With HSE06 hybrid DFT, we obtain for Ba3SnS4 (Pmm2, no. 25) a heat of formation of -1.82 eV/atom.
Calculations on TiSiC2 (P63mc, no. 186) with DFT (PBEsol) (remark: doubtful) yield an ε(0) of 24.4.
With r2SCAN meta-GGA, we obtain for L12-ordered Au3Cu (+2.4% shear strain between [110] and [001]) a lowest zone-center optical phonon frequency (negative if imaginary) of 75.78 1/cm.
With DFT (PBEsol), we obtain for Ba2SrH3O3Br3 (R3, no. 146) (+1% uniaxial strain along [11-20]) (remark: without LO-TO splitting) a top zone-centre optical mode of 3584 1/cm.
With MACE-MPA-0 (machine-learned potential), we obtain for SrCO3 (P21/m) a heat of formation of -2.46 eV/atom. In the lab, SrCO3 (Pnma) shows a formation enthalpy of -2.5291 eV/atom (298 K).
Calculations on Ga4Al3PAs6 (R3m) with SevenNet-0 (machine-learned potential) yield a lowest zone-center optical phonon frequency (negative if imaginary) of 34.12 1/cm.
With DFT-LDA, we obtain for Co3Pt3Ni2 (Fmmm, no. 69) (remark: doubtful: it includes the strain energy of another functional's geometry) a heat of formation of 0.01 eV/atom.
With SevenNet-l3i5 (machine-learned potential), we obtain for Hf3TiC2N2 (P-6m2, no. 187) a Hill-averaged shear modulus GH of 114.2 GPa, a Hill-averaged Young's modulus of 293.0 GPa, an elastic tensor component C11 of 386.2 GPa, an elastic tensor component C12 of 143.2 GPa, an elastic tensor component C13 of 122.8 GPa and an elastic tensor component C33 of 473.4 GPa.
With DFT (PBEsol), we obtain for CaAlSb (I4/mmm, no. 139) a cell volume per atom of 24.6 Å^3/atom.
With HSE06 hybrid DFT, we obtain for MgInZr8Au2 (I4/mmm) a DOS within ~0.4 eV of EF of 0.568 states/eV per atom.
With DFT (PBEsol), we obtain for NaLiS (P42/mmc, no. 131) a heat of formation of -1.14 eV/atom.
With r2SCAN meta-GGA, we obtain for Hf2N2S (P-3m1, no. 164) (at 6 GPa) a cell volume per atom of 13.7 Å^3/atom.
Calculations on Cs5ClI4 (Immm) with DFT-LDA yield a computed direct gap Eg,dir of 3.546 eV.
With r2SCAN meta-GGA, we obtain for MgCo2B2 (I4/mmm) a heat of formation of -0.24 eV/atom.
Calculations on CaPdZn6 (P4/mmm, no. 123) with DFT-LDA yield a cell volume per atom of 17.0 Å^3/atom.
Calculations on Ru3InSi2 (P4/mmm, no. 123) with DFT (PBEsol) yield a B0 of 226 GPa.
With r2SCAN meta-GGA, we obtain for AlB3N4 (P-4m2, no. 115) (at 3 GPa) (remark: without LO-TO splitting) a top zone-centre optical mode of 1193 1/cm.
With DFT (PBEsol), we obtain for BaSrW2O8 (I-4, no. 82) an optical birefringence (extraordinary minus ordinary) of 0.008.
Calculations on Sc2GaAl2N5 (R3m) with r2SCAN meta-GGA yield an electron effective mass m* of 0.47 m₀.
With HSE06 hybrid DFT, we obtain for RhAl3 (Cmcm, no. 63) (on the lattice of AgAl3) a computed band gap of 0.00 eV.
With HSE06 hybrid DFT, we obtain for Ge3S4Te2 (P-3m1, no. 164) a computed band gap of 0.00 eV.
With HSE06 hybrid DFT, we obtain for ScPtRh2 (P4/mmm, no. 123) (at 10 GPa) a lowest zone-center optical phonon frequency (negative if imaginary) of 164.6 1/cm.
With HSE06 hybrid DFT, we obtain for K2MgZn2Se4 (C2/m) a computed band gap of 2.90 eV.
With r²SCAN+SOC, we obtain for SrLaAg2Ge2 (P-3m1, no. 164) a cell volume per atom of 25.0 Å^3/atom.